Within HSE06, Ca3W2N6 in I4/mmm ((001) biaxial strain, ε = -3.6%) is found to have an electronic density of states near the Fermi level (within about 0.4 eV) of 0.059 states/eV per atom, an energy relative to the unstrained structure of 41.31 meV/atom and an avg. in-plane stress (+ = tension) of -13.87 GPa.
Ru in Fm-3m was studied in PBEsol, where its electronic density of states near the Fermi level (within about 0.4 eV) equals 1.082 states/eV per atom, its G_Hill equals 198.1 GPa, its isotropic Young's modulus in the Voigt–Reuss–Hill (VRH) scheme equals 498.7 GPa, its C11 equals 520.4 GPa, its C12 equals 256.0 GPa and its C44 equals 259.9 GPa. In the lab, Ru (hcp, P63/mmc) shows a shear modulus of 173 GPa and a Young's modulus of 432 GPa.
WSn3S3Se5 in P3m1 was studied in LDA, where its electronic density of states near the Fermi level (within about 0.4 eV) equals 0.242 states/eV per atom.
Within HSE06, CaPdBr5 in C2/c is found to have an electronic density of states near the Fermi level (within about 0.4 eV) of 0.096 states/eV per atom.